First-principles data

PBEsol ΔSCF on r2SCAN geometries gives B on Ga's site next to interstitial H in zinc-blende GaAs (F-43m) (charge -1, atom: As with 3 Ga at 2.41 to 2.42 Å, 2.2 Å from the defect) (remark: such values missed their lab check; one k-point can split like atoms by about 0.3 eV) a core-level As 3d binding-energy shift (relative to the perfect crystal) of -0.84 eV. HSE06 ΔSCF predicts that an As atom (bonded to 4 Ga at 2.45 to 2.46 Å; 9.4 Å into the GaAs from the interface) in a stack of Al2O3/As-terminated GaAs(001) (remark: atoms' shifts narrowly missed their lab check; one small model of the interface) has a core-level As 3d binding-energy shift (relative to the mean line inside the GaAs) of 0.00 eV. r2SCAN ΔSCF on HSE06 geometries gives an As atom (bonded to 4 Ga at 2.45 to 2.46 Å; 2.1 Å into the GaAs from the interface) in a stack of In0.5Ga0.5P/GaAs(001) with the In0.5Ga0.5P coherently strained to the substrate (remark: atoms' shifts narrowly missed their lab check; one small model of the interface; the alloy is an ordered stand-in) a core-level As 3d binding-energy shift (relative to the mean line inside the GaAs) of 0.00 eV. PBEsol ΔSCF on r2SCAN geometries predicts that the point defect As_O in corundum (Al2O3) (charge -1, atom: As with 4 Al at 2.13 to 2.21 Å, part of the defect) (remark: such values missed their lab check) has a core-level As 3d binding-energy shift (relative to As on Al's site at charge +2) of -8.32 eV.